{"formula": "bulk HfF4", "sg": "C2/c", "case": "etch reaction HfF4(s) + 3 CH3SH(g) → HfF(SCH3)3(g) + 3 HF(g)", "xc": "HSE06-D3(BJ)//r2SCAN+rVV10", "remark": "only r2SCAN+rVV10 has a lab check's verdict", "ΔE_rxn per atom removed (overall reaction) [eV]": 4.85}
{"formula": "In2O3 (bulk)", "sg": "Ia-3", "case": "etch reaction 1/2 In2O3(s) + 3 HCl(g) + NMe3(g) → InCl3(NMe3)(g) + 1.5 H2O(g)", "xc": "r2SCAN+rVV10", "remark": "the last uptake includes an O atom's return to its site", "ΔE_rxn per atom removed (overall reaction) [eV]": -1.71}